| compound | symmetry | theory | result |
|---|---|---|---|
| AlIrNbLi | #216 | r²SCAN+rVV10 | ρ 9.22 g/cm^3; energy relative to the most stable decomposition products -136 meV/atom; crystal binding energy relative to isolated atoms 5.65 eV per atom |
| AlSiS3 | #148 | optB86b-vdW | ρ 2.61 g/cm^3; energy relative to the most stable decomposition products 23 meV/atom |
| Sn11RhGe3SbO32 | #42 | DFT-r2SCAN | ρ 6.83 g/cm^3; energy relative to the most stable decomposition products 31 meV/atom; crystal binding energy relative to isolated atoms 4.81 eV per atom |
| PbCoHf2 | #129 | DFT-r2SCAN | ρ 12.29 g/cm^3; crystal binding energy relative to isolated atoms 5.20 eV per atom; electronic density of states at the Fermi level N(E_F) 0.522 per eV per atom |
| IrCaB | #131 | DFT-PBEsol | ρ 7.83 g/cm^3; energy relative to the most stable decomposition products 616 meV/atom; electronic density of states at the Fermi level N(E_F) 0.36 per eV per atom |
| RbC8Te | #12 | r²SCAN+rVV10 | ρ 3.03 g/cm^3; energy relative to the most stable decomposition products 65 meV/atom; crystal binding energy relative to isolated atoms 6.64 eV per atom; electronic density of states at the Fermi level N(E_F) 0.14 per eV per atom |
| TiHf6N8 | #225 | DFT-r2SCAN | ρ 11.50 g/cm^3; energy relative to the most stable decomposition products 3 meV/atom; crystal binding energy relative to isolated atoms 7.32 eV per atom; electronic density of states at the Fermi level N(E_F) 0.26 per eV per atom |
| Cd6Na12Te11 | #8 | r²SCAN+rVV10 | ρ 4.35 g/cm^3; energy relative to the most stable decomposition products 67 meV/atom; crystal binding energy relative to isolated atoms 2.50 eV per atom |
| In2Mg4N | #65 | DFT-r2SCAN | ρ 4.45 g/cm^3; energy relative to the most stable decomposition products 21 meV/atom; crystal binding energy relative to isolated atoms 2.74 eV per atom; electronic density of states at the Fermi level N(E_F) 0.19 per eV per atom |
| MgTaCoOs | F-43m | DFT-r2SCAN | ρ 12.95 g/cm^3; crystal binding energy relative to isolated atoms 5.81 eV per atom; electronic density of states at the Fermi level N(E_F) 0.23 per eV per atom |
| ScSF | #131 | DFT-r2SCAN | ρ 2.95 g/cm^3; energy relative to the most stable decomposition products 9 meV/atom; crystal binding energy relative to isolated atoms 5.72 eV per atom |
| RbSc2ThTe2 | P4/mmm | DFT-r2SCAN | ρ 6.22 g/cm^3; crystal binding energy relative to isolated atoms 4.16 eV per atom; electronic density of states at the Fermi level N(E_F) 0.635 per eV per atom |
| AuBaSi | #194 | DFT-r2SCAN | ρ 7.38 g/cm^3; energy relative to the most stable decomposition products 49 meV/atom; crystal binding energy relative to isolated atoms 4.04 eV per atom; electronic density of states at the Fermi level N(E_F) 0.70 per eV per atom |
| GdIn17As6Se36 | P1 | r²SCAN+rVV10 | ρ 5.47 g/cm^3; energy relative to the most stable decomposition products 44 meV/atom |
| VGe2 (vanadium digermanide) | #180 | r²SCAN+rVV10 | ρ 7.59 g/cm^3; energy relative to the most stable decomposition products 66 meV/atom; crystal binding energy relative to isolated atoms 4.52 eV per atom; electronic density of states at the Fermi level N(E_F) 0.38 per eV per atom |
| Ba8Sr7EuO32 | #1 | DFT-r2SCAN | ρ 5.24 g/cm^3; energy relative to the most stable decomposition products 59 meV/atom; crystal binding energy relative to isolated atoms 4.61 eV per atom |